First-principles data

r2SCAN+U gives double perovskite Sr2MnMoO6 (P21/c, No. 14) (at 300 K) a median free path (heat carriers) of 24 nm, a median speed (heat carriers) of 3.0 km/s and a median lifetime (heat carriers) of 6.5 ps.

r²SCAN gives SmAsO4 (I41/amd) (at 300 K) a median free path (heat carriers) of 47 nm, a median speed (heat carriers) of 3.1 km/s and a median lifetime (heat carriers) of 14 ps.

r²SCAN predicts that Cu3MnSe2S2 (Cmm2) (at 300 K) has a median free path (heat carriers) of 110 nm, a median speed (heat carriers) of 1.9 km/s and a median lifetime (heat carriers) of 46 ps.

r²SCAN gives α-Ta (at 300 K) a median free path (heat carriers) of 100 nm, a median speed (heat carriers) of 2.0 km/s and a median lifetime (heat carriers) of 26 ps.

r2SCAN+rVV10 gives Ca3Mg2Cu2Sb4 (P-3m1, No. 164) (at 600 K) a median free path (heat carriers) of 11 nm, a median speed (heat carriers) of 2.3 km/s and a median lifetime (heat carriers) of 4.8 ps.

r2SCAN+U gives YMn2O5 (Pbam, No. 55) (at 300 K) a median free path (heat carriers) of 67 nm, a median speed (heat carriers) of 3.8 km/s and a median lifetime (heat carriers) of 13 ps.

r²SCAN gives CsPdAlF6 (Pnma, No. 62) (at 300 K) a median free path (heat carriers) of 1.4 nm, a median speed (heat carriers) of 1.8 km/s and a median lifetime (heat carriers) of 0.76 ps.

r²SCAN gives Ca3GaAs3 (Pnma) (at 600 K) a median free path (heat carriers) of 6.9 nm, a median speed (heat carriers) of 2.3 km/s and a median lifetime (heat carriers) of 3.2 ps.

r²SCAN gives CuCrSe2 (R3m) (at 300 K) a median free path (heat carriers) of 54 nm, a median speed (heat carriers) of 2.4 km/s and a median lifetime (heat carriers) of 21 ps.

r²SCAN predicts that SrCdB2O5 (C2/c, No. 15) (at 300 K) has a median free path (heat carriers) of 28 nm, a median speed (heat carriers) of 2.5 km/s and a median lifetime (heat carriers) of 11 ps.

r²SCAN gives antifluorite Mg2C (at 600 K) a median free path (heat carriers) of 7.6 nm, a median speed (heat carriers) of 6.8 km/s and a median lifetime (heat carriers) of 1.1 ps.

r²SCAN predicts that Sr2BN2Cl (Pnma, No. 62) (at 300 K) has a median free path (heat carriers) of 13 nm, a median speed (heat carriers) of 1.9 km/s and a median lifetime (heat carriers) of 7.4 ps.

r²SCAN predicts that Zr5Si4 (P41212, No. 92) (at 600 K) has a median free path (heat carriers) of 39 nm, a median speed (heat carriers) of 3.7 km/s and a median lifetime (heat carriers) of 10 ps.

r²SCAN predicts that perovskite NdGaO3 (at 300 K) has a median free path (heat carriers) of 48 nm, a median speed (heat carriers) of 3.0 km/s and a median lifetime (heat carriers) of 15 ps.

r²SCAN predicts that BaNd2O4 (Pnma, No. 62) (at 300 K) has a median free path (heat carriers) of 18 nm, a median speed (heat carriers) of 2.3 km/s and a median lifetime (heat carriers) of 7.5 ps.

r²SCAN predicts that Bi4Ru2O11 (P-1, No. 2) (at 300 K) has a median free path (heat carriers) of 22 nm, a median speed (heat carriers) of 2.0 km/s and a median lifetime (heat carriers) of 10 ps.